Formula	Symmetry	Case	Functional	Result
Yb$_{2}$RuB$_{6}$	No. 55	99Ru Mössbauer spectrum	DFT-r2SCAN	isomer shift against Ru metal (Ru) -0.18 mm/s; quadrupole coupling (Ru) -0.27 mm/s; field gradient Vzz (Ru) -3.48 ×10²¹ V/m²; field gradient's asymmetry (Ru) 0.23
Ag$_{3}$RuO$_{4}$	No. 91	99Ru Mössbauer spectrum	DFT-r2SCAN	isomer shift against Ru metal (Ru) -0.02 mm/s; quadrupole coupling (Ru) 0.14 mm/s; field gradient Vzz (Ru) 1.84 ×10²¹ V/m²; field gradient's asymmetry (Ru) 0.58
Hf$_{3}$Ru$_{3}$GeAs$_{2}$	No. 189	99Ru Mössbauer spectrum	DFT-r2SCAN	isomer shift against Ru metal (Ru) -0.44 mm/s; quadrupole coupling (Ru) -0.38 mm/s; field gradient Vzz (Ru) -4.87 ×10²¹ V/m²; field gradient's asymmetry (Ru) 0.16
RuIrZn	I4mm	99Ru Mössbauer spectrum	DFT-r2SCAN	isomer shift against Ru metal (Ru) -0.20 mm/s; quadrupole coupling (Ru) -0.19 mm/s; field gradient Vzz (Ru) -2.50 ×10²¹ V/m²; field gradient's asymmetry (Ru) 0.00
RuC$_{4}$O$_{4}$I$_{2}$	No. 15	99Ru Mössbauer spectrum	r2SCAN+rVV10	isomer shift against Ru metal (Ru) -0.09 mm/s; quadrupole coupling (Ru) -0.43 mm/s; field gradient Vzz (Ru) -5.60 ×10²¹ V/m²; field gradient's asymmetry (Ru) 0.31
CaNbRu	No. 129	99Ru Mössbauer spectrum	DFT-r2SCAN	isomer shift against Ru metal (Ru) 0.37 mm/s; quadrupole coupling (Ru) -0.17 mm/s; field gradient Vzz (Ru) -2.26 ×10²¹ V/m²; field gradient's asymmetry (Ru) 0.00
YRuAl	No. 57	99Ru Mössbauer spectrum	DFT-r2SCAN	isomer shift against Ru metal (Ru) -0.09 mm/s; quadrupole coupling (Ru) 0.71 mm/s; field gradient Vzz (Ru) 9.12 ×10²¹ V/m²; field gradient's asymmetry (Ru) 0.72
Y4Ni3Ru	P4/mmm	99Ru Mössbauer spectrum	DFT-r2SCAN	isomer shift against Ru metal (Ru) -0.10 mm/s; quadrupole coupling (Ru) 0.30 mm/s; field gradient Vzz (Ru) 3.82 ×10²¹ V/m²; field gradient's asymmetry (Ru) 0.00
Zr2Ta3Ru	P63/mmc	99Ru Mössbauer spectrum	DFT-r2SCAN	isomer shift against Ru metal (Ru) 0.23 mm/s; quadrupole coupling (Ru) 0.38 mm/s; field gradient Vzz (Ru) 4.94 ×10²¹ V/m²; field gradient's asymmetry (Ru) 0.00
CoTiRuO6	P-31c	99Ru Mössbauer spectrum	DFT-r2SCAN	isomer shift against Ru metal (Ru) 0.14 mm/s; quadrupole coupling (Ru) 0.28 mm/s; field gradient Vzz (Ru) 3.59 ×10²¹ V/m²; field gradient's asymmetry (Ru) 0.00
Ca$_{2}$RuAl$_{3}$	No. 166	99Ru Mössbauer spectrum	DFT-r2SCAN	isomer shift against Ru metal (Ru) -0.37 mm/s; quadrupole coupling (Ru) 0.04 mm/s; field gradient Vzz (Ru) 0.47 ×10²¹ V/m²; field gradient's asymmetry (Ru) 0.00
NbRuAu	No. 63	99Ru Mössbauer spectrum	DFT-r2SCAN	isomer shift against Ru metal (Ru) -0.06 mm/s; quadrupole coupling (Ru) 0.37 mm/s; field gradient Vzz (Ru) 4.72 ×10²¹ V/m²; field gradient's asymmetry (Ru) 0.47
BaAg2RuF8	P2/m	99Ru Mössbauer spectrum	DFT-r2SCAN	isomer shift against Ru metal (Ru) -0.38 mm/s; quadrupole coupling (Ru) 1.46 mm/s; field gradient Vzz (Ru) 18.8 ×10²¹ V/m²; field gradient's asymmetry (Ru) 0.41
CuCrRuO$_{6}$	No. 9	99Ru Mössbauer spectrum	DFT-r2SCAN	isomer shift against Ru metal (Ru) 0.17 mm/s; quadrupole coupling (Ru) -0.20 mm/s; field gradient Vzz (Ru) -2.61 ×10²¹ V/m²; field gradient's asymmetry (Ru) 0.81
Y$_{2}$VRu$_{3}$	No. 194	99Ru Mössbauer spectrum	DFT-r2SCAN	isomer shift against Ru metal (Ru) 0.11 mm/s; quadrupole coupling (Ru) 1.02 mm/s; field gradient Vzz (Ru) 13.1 ×10²¹ V/m²; field gradient's asymmetry (Ru) 0.06
CaRuSb	P4/nmm	99Ru Mössbauer spectrum	DFT-r2SCAN	isomer shift against Ru metal (Ru) -0.62 mm/s; quadrupole coupling (Ru) 0.06 mm/s; field gradient Vzz (Ru) 0.75 ×10²¹ V/m²; field gradient's asymmetry (Ru) 0.00
Sc$_{2}$MnRu$_{3}$	No. 194	99Ru Mössbauer spectrum	DFT-r2SCAN	isomer shift against Ru metal (Ru) 0.21 mm/s
BaRu$_{2}$C$_{2}$	No. 70	99Ru Mössbauer spectrum	DFT-r2SCAN	isomer shift against Ru metal (Ru) -0.20 mm/s; quadrupole coupling (Ru) 0.50 mm/s; field gradient Vzz (Ru) 6.41 ×10²¹ V/m²; field gradient's asymmetry (Ru) 0.67
BaRuOF$_{4}$	No. 57	99Ru Mössbauer spectrum	DFT-r2SCAN	isomer shift against Ru metal (Ru) -0.34 mm/s; quadrupole coupling (Ru) -0.84 mm/s; field gradient Vzz (Ru) -10.8 ×10²¹ V/m²; field gradient's asymmetry (Ru) 0.35
Sr$_{6}$ZnRu$_{2}$O$_{12}$	No. 12	99Ru Mössbauer spectrum	DFT-r2SCAN	isomer shift against Ru metal (Ru) 0.07 mm/s; quadrupole coupling (Ru) 0.07 mm/s; field gradient Vzz (Ru) 0.89 ×10²¹ V/m²; field gradient's asymmetry (Ru) 0.76
RuCuZn	No. 129	99Ru Mössbauer spectrum	DFT-r2SCAN	isomer shift against Ru metal (Ru) -0.10 mm/s; quadrupole coupling (Ru) -0.01 mm/s
RuBrF$_{3}$	No. 65	99Ru Mössbauer spectrum	r2SCAN+rVV10	isomer shift against Ru metal (Ru) -0.32 mm/s; quadrupole coupling (Ru) 0.22 mm/s; field gradient Vzz (Ru) 2.84 ×10²¹ V/m²; field gradient's asymmetry (Ru) 0.32
Zr$_{2}$Ru$_{6}$C	No. 225	99Ru Mössbauer spectrum	DFT-r2SCAN	isomer shift against Ru metal (Ru) -0.08 mm/s; quadrupole coupling (Ru) -0.46 mm/s; field gradient Vzz (Ru) -5.90 ×10²¹ V/m²; field gradient's asymmetry (Ru) 0.00
Mg$_{3}$Ru$_{2}$PdSn$_{3}$	No. 189	99Ru Mössbauer spectrum	DFT-r2SCAN	isomer shift against Ru metal (Ru) -0.66 mm/s; quadrupole coupling (Ru) 0.50 mm/s; field gradient Vzz (Ru) 6.43 ×10²¹ V/m²; field gradient's asymmetry (Ru) 0.00
Ca$_{2}$TiRuO$_{6}$	No. 14	99Ru Mössbauer spectrum	DFT-r2SCAN	isomer shift against Ru metal (Ru) -0.23 mm/s; quadrupole coupling (Ru) -0.20 mm/s; field gradient Vzz (Ru) -2.58 ×10²¹ V/m²; field gradient's asymmetry (Ru) 0.26
ZrMnRuRh	No. 216	99Ru Mössbauer spectrum	DFT-r2SCAN	isomer shift against Ru metal (Ru) -0.28 mm/s; quadrupole coupling (Ru) 0.00 mm/s
SrLa3Ru	Pm-3m	99Ru Mössbauer spectrum	DFT-r2SCAN	isomer shift against Ru metal (Ru) 0.28 mm/s; quadrupole coupling (Ru) 0.00 mm/s
La$_{2}$Ru$_{2}$In	No. 71	99Ru Mössbauer spectrum	DFT-r2SCAN	isomer shift against Ru metal (Ru) 0.03 mm/s; quadrupole coupling (Ru) -0.08 mm/s; field gradient Vzz (Ru) -0.99 ×10²¹ V/m²; field gradient's asymmetry (Ru) 0.36
TaNbVRu	No. 99	99Ru Mössbauer spectrum	DFT-r2SCAN	isomer shift against Ru metal (Ru) 0.02 mm/s; quadrupole coupling (Ru) -0.33 mm/s; field gradient Vzz (Ru) -4.26 ×10²¹ V/m²; field gradient's asymmetry (Ru) 0.00
RuPt$_{3}$	No. 123	99Ru Mössbauer spectrum	DFT-r2SCAN	isomer shift against Ru metal (Ru) -0.24 mm/s; quadrupole coupling (Ru) -0.12 mm/s; field gradient Vzz (Ru) -1.61 ×10²¹ V/m²; field gradient's asymmetry (Ru) 0.00
Sr$_{3}$Ru$_{4}$Sn$_{4}$	No. 217	99Ru Mössbauer spectrum	DFT-r2SCAN	isomer shift against Ru metal (Ru) -0.42 mm/s; quadrupole coupling (Ru) -0.19 mm/s; field gradient Vzz (Ru) -2.46 ×10²¹ V/m²; field gradient's asymmetry (Ru) 0.00
RbRuH2Cl8	P-1	99Ru Mössbauer spectrum	r2SCAN+rVV10	isomer shift against Ru metal (Ru) -0.15 mm/s; quadrupole coupling (Ru) -0.28 mm/s; field gradient Vzz (Ru) -3.60 ×10²¹ V/m²; field gradient's asymmetry (Ru) 0.48